Simulation summary

HSE06 ΔSCF on r2SCAN+rVV10 geometries predicts that a surface Zr atom (bonded to 6 O, and to N of the adsorbate; 1.2 Å below the adsorbate-free surface's top heavy atom) beside the adsorbed product of the step O-Hf(C5H5)(NMe2)2* + H2O → O-Hf(C5H5)(NMe2)(OH)* + HNMe2 (earlier: HfCp(NMe2)3 binds at O-H and loses NMe2 as HNMe2) on hydroxylated monoclinic ZrO2(-111) surface (4.5 bridging OH/nm²) (coverage 0.75 × 10¹⁴ cm⁻²) (remark: its lab check passed, but had no case like this; its calibration, in a metal, may not carry over; the product may have lower forms; less sure for a transition metal in a compound) has a Zr 3d5/2 binding energy (referenced to the vacuum level of the adsorbate-free surface, calibrated to one measured line) of 186.33 eV.